ωB97M-V/SMD//B3LYP-D4 gives the first transition state in the aqueous cleavage of the Al-F bond of [AlF(H2O)4-F]⁺ by F⁻ (3 further explicit waters, etchant at 1 mol/L, a path on which the metal first binds the new group; at this point: Al-F forms) a Al-F Wiberg bond order (bond to the leaving group) of 0.52, an intrinsic atomic orbital charge on the central Al of 1.56 e, an intrinsic atomic orbital charge on the leaving F of -0.68 e and a Al-F Wiberg bond order (forming bond) of 0.11.